{"formula": "Nb2Mo2SSe7", "sg": "P3m1", "xc": "rev-vdW-DF2", "calculated Eg [eV]": 0.0}
{"formula": "Ir3Zn intermetallic", "sg": "P-6m2", "xc": "r2SCAN", "calculated Eg [eV]": 0.0}
{"formula": "Cd4MgSeTe4", "sg": "R3m", "xc": "HSE12s", "calculated Eg [eV]": 1.4}
{"formula": "LaAlSe2 (lanthanum aluminum selenide)", "sg": "Pmn21", "xc": "HISS", "calculated Eg [eV]": 1.8}